Calculations on V4Sc2Ge3C3 [C2/c, no. 15] with r²SCAN yield a minimum vanadium–carbon bond distance d_min of 2.01 Å, a minimum scandium–carbon bond distance d_min of 2.27 Å and a minimum vanadium–germanium bond distance d_min of 2.66 Å.
Calculations on In4Rh5Nb [P4/mmm, no. 123] with r²SCAN yield a minimum niobium–rhodium bond distance d_min of 2.76 Å and a minimum rhodium–indium bond distance d_min of 2.77 Å.
Calculations on RuMnTiGe [I-4m2, no. 119] with r²SCAN yield a minimum manganese–germanium bond distance d_min of 2.65 Å, a minimum titanium–manganese bond distance d_min of 2.65 Å and a minimum titanium–ruthenium bond distance d_min of 2.65 Å.
Calculations on Ti2Mn6Ca7SrO20 [P1, no. 1] with r2SCAN+U yield a minimum titanium–oxygen bond distance d_min of 1.77 Å, a minimum manganese–oxygen bond distance d_min of 1.89 Å, a minimum calcium–oxygen bond distance d_min of 2.24 Å and a minimum strontium–oxygen bond distance d_min of 2.49 Å.
Calculations on NaPuO2 [C2/c] with r²SCAN yield a minimum plutonium–oxygen bond distance d_min of 2.37 Å and a minimum sodium–oxygen bond distance d_min of 2.44 Å.
With r²SCAN, we obtain for BiLuO3 [R-3, no. 148] a minimum lutetium–oxygen bond distance d_min of 2.19 Å and a minimum bismuth–oxygen bond distance d_min of 2.26 Å.
With r²SCAN, we obtain for AuFe2Hf3 [P4/mmm, no. 123] a minimum hafnium–iron bond distance d_min of 2.70 Å and a minimum hafnium–gold bond distance d_min of 2.96 Å.
Calculations on Ga5InSc6 [Immm, no. 71] with r²SCAN yield a minimum scandium–gallium bond distance d_min of 2.88 Å and a minimum scandium–indium bond distance d_min of 2.97 Å.
Calculations on Pd4SrGe [C2/m, no. 12] with r²SCAN yield a minimum palladium–germanium bond distance d_min of 2.42 Å and a minimum strontium–palladium bond distance d_min of 3.05 Å.
Calculations on HPOCl3AsF6 [Pnma, no. 62] with r2SCAN+rVV10 yield a minimum hydrogen–oxygen bond distance d_min of 1.02 Å, a minimum hydrogen–fluorine bond distance d_min of 1.47 Å, a minimum phosphorus–oxygen bond distance d_min of 1.52 Å, a minimum arsenic–fluorine bond distance d_min of 1.72 Å and a minimum phosphorus–chlorine bond distance d_min of 1.95 Å.
With r²SCAN, we obtain for Mn2GdGe2 [I4/mmm, no. 139] a minimum manganese–germanium bond distance d_min of 2.52 Å and a minimum gadolinium–germanium bond distance d_min of 3.15 Å.
Calculations on NiSr2Br6 [P2_1/c, no. 14] with r2SCAN+U+rVV10 yield a minimum nickel–bromine bond distance d_min of 2.53 Å and a minimum strontium–bromine bond distance d_min of 3.04 Å.
Calculations on SnPb2At6 [C2/m, no. 12] with r2SCAN+rVV10 yield a minimum tin–astatine bond distance d_min of 3.27 Å and a minimum lead–astatine bond distance d_min of 3.31 Å.
Calculations on Sn3Zr4Hf2C3 [C2/c, no. 15] with r²SCAN yield a minimum hafnium–carbon bond distance d_min of 2.27 Å, a minimum zirconium–carbon bond distance d_min of 2.31 Å and a minimum hafnium–tin bond distance d_min of 3.08 Å.
With r²SCAN, we obtain for PZT 50/50 [Pm, no. 6] a minimum titanium–oxygen bond distance d_min of 1.74 Å, a minimum zirconium–oxygen bond distance d_min of 1.95 Å and a minimum lead–oxygen bond distance d_min of 2.41 Å.
With r²SCAN, we obtain for Cu2CeRbP2 [P-3m1, no. 164] a minimum copper–phosphorus bond distance d_min of 2.35 Å, a minimum cerium–phosphorus bond distance d_min of 3.01 Å and a minimum rubidium–copper bond distance d_min of 3.52 Å.